DFT results

With r²SCAN+rVV10, we obtain for Te<sub>6</sub>Y<sub>5</sub> [R-3m] (non-spin-polarized) a heat of formation of -1.57 eV per atom.
Calculations on Ir<sub>3</sub>La<sub>5</sub>Y (10-1) [Cm] with r²SCAN yield a surface energy of 0.53 J m-2.